Simulation summary

Task: estimate the r2SCAN ΔSCF on r2SCAN+rVV10 geometries result for an N atom (in C4H13N2OV; bonded to 2 C and V; one of 2 alike) of the adsorbed product of the step O-V(NMe2)3* + H2O → O-V(NMe2)2(OH)* + HNMe2 (earlier: V(NMe2)4 binds at O-H and loses NMe2 as HNMe2) on α-cristobalite SiO2(101) with 4.9 single silanols per nm² (coverage 0.61 per nm²) (remark: not checked against measurements; the product may have lower forms).
Answer: core-level N 1s binding-energy shift (relative to N bonded to 3 H in gaseous NH3) -1.44 eV, initial-state part of the N 1s shift (relative to N bonded to 3 H in gaseous NH3) 1.57 eV and final-state (screening) part of the N 1s shift (relative to N bonded to 3 H in gaseous NH3) -3.01 eV

Q: What does PBEsol ΔSCF on r2SCAN geometries give for B on Mg's site next to N on O's site in MgO (space group Fm-3m) (charge 0, atom: N with 1 B at 1.41 Å and 5 Mg at 2.12 to 2.28 Å, part of the defect) (remark: such values missed their lab check)?
A: The core-level N 1s binding-energy shift (relative to N on O's site at charge -1) is 2.31 eV.